Simulation summary

CsSH (P4mm); DFT-r2SCAN; computed min. direct gap: 3.46 eV